Computed values

Crystal & System & Method & Remark & Ga 2p BE shift vs. mean Ga BE of the defect-free film [eV] \\
\hline
amorphous InGaZnO4 (cooled at 270 K/ps) & Ga atom (neighbours O at 1.90, 1.92, 1.94, 1.97 and 2.02 Å; nearest metal Ga at 2.83 Å), defect-free, quenched sample 6 & HSE06 ΔSCF on r²SCAN geometries & not checked against measurements; a learned potential made the glass & 0.15 \\